Simulation summary

- ruthenium monosilicide (RuSi) (Pm-3m), vacancy-assisted Mo migration, substitutional on the Ru site, paired with a Ru vacancy, chemical potentials limited by the elemental phases or spontaneous vacancy formation, competing compounds neglected: PBEsol on r²SCAN geometries (remark: the same calculation in r2SCAN missed its lab check; may not be converged with the cell's size; an upper bound; diffusion in real samples may be far faster) Ru-rich activation energy for diffusion via equilibrium vacancies 5.23 eV, Si-rich activation energy for diffusion via equilibrium vacancies 4.31 eV
- hafnium nitride (HfN) (Fm-3m), vacancy-assisted Rh migration, substitutional on the N site, paired with a N vacancy, chemical potentials limited by the elemental phases or spontaneous vacancy formation, competing compounds neglected: RPBE on r²SCAN geometries (remark: the same calculation in r2SCAN missed its lab check; diffusion in real samples may be far faster) Hf-rich activation energy for diffusion via equilibrium vacancies 2.96 eV, N-rich activation energy for diffusion via equilibrium vacancies 3.73 eV